- Co2Fe (I4/mmm, No. 139), (001) facet, 21.3-Å-thick slab: PBEsol mean NN distance 2.437 angstrom, z_max − z_min of the slab's atomic positions 19.41 angstrom, shortest nearest-neighbor distance 2.409 angstrom